DFT results

Compound, Functional, Remark, Effective work function [eV]
largely disordered IrTi–a-HfO2 interface, DFT-r2SCAN, a learned potential made the glass; this method failed its lab check, 4.005